Simulation summary

Task: estimate the DFT (r2SCAN) result for MnPtCu14 (Amm2).
Answer: enthalpy of formation -0.05 eV atom⁻¹

Q: What does DFT (r2SCAN) give for Ca3Cu2Zn2Si4 (Immm)?
A: The occupation n_3d per Cu atom is 9.8, the occupied Cu 3d band centre relative to E_F is -3.38 eV, the occupation n_3d per Zn atom is 10, the occupied Zn 3d band centre relative to E_F is -7.65 eV, the occupation n_3p per Si atom is 3.9 and the occupied Si 3p band centre relative to E_F is -2.60 eV.

Q: What does DFT (r2SCAN) give for HfTi6In5 (Immm)?
A: The shortest Hf–In bond length is 2.98 Å, the shortest Ti–In bond length is 2.99 Å, the d_NN(Ti–Ti) is 3.00 Å and the d_NN(In–In) is 3.02 Å.

Q: What does r2SCAN+rVV10 give for Y2TeS (R3m)?
A: The shortest Y–S bond length is 2.71 Å and the shortest Y–Te bond length is 3.10 Å.

Task: estimate the DFT (r2SCAN) result for Sr2CoIr2 (Immm).
Answer: net magnetization 0.00 μB/atom

Q: What does hybrid DFT (HSE06) give for CuZnO(AsO4) (Pnnm)?
A: The computed minimum vertical gap between the valence and conduction bands is 2.17 eV and the computed E_gap with SO coupling is 2.12 eV.

Q: What does r2SCAN+rVV10 give for VMo2Se2S4 (P3m1)?
A: The crystal density is 5.05 g cm⁻³.

Q: What does DFT (r2SCAN) give for V5Fe6Al (Immm)?
A: The Al-site V_zz is 0.29 ×10²¹ V/m², the aluminum electric field gradient (EFG) asymmetry parameter is 0.90, the Al quadrupolar coupling constant C_Q (absolute value) is 1.03 MHz and the max. NQR freq. (Al) is 0.278 MHz.

Task: estimate the DFT (r2SCAN) result for Zr5Cd3 (P4/mmm).
Answer: volume-normalized absorption cross section of a small nanosphere in water (400–700 nm) 16 μm²/μm³ and volume-normalized absorption cross section of a small nanosphere in water (700–1350 nm) 5.3 μm²/μm³

Q: What does DFT (r2SCAN) give for Ho2PdGe6 (Amm2)?
A: The resistivity × MFP, worst axis is 55.8 ×10⁻¹⁶ Ω m².

Task: estimate the DFT (r2SCAN) result for TaPd4Zn5 (P4/mmm).
Answer: reflectance (λ = 450 nm) 50 %, reflectance (λ = 550 nm) 61 %, reflectance (λ = 633 nm) 63 % and reflectance (λ = 650 nm) 64 %

Q: What does r2SCAN+rVV10 give for Ca2EuSbBr3 (P4/mmm)?
A: The Ca-site V_zz is -4.70 ×10²¹ V/m², the calcium electric field gradient (EFG) asymmetry parameter is 0.11, the Ca quadrupolar coupling constant C_Q (absolute value) is 4.63 MHz, the max. NQR freq. (Ca) is 0.992 MHz, the Eu-site V_zz is -16.6 ×10²¹ V/m² and the europium electric field gradient (EFG) asymmetry parameter is 0.00.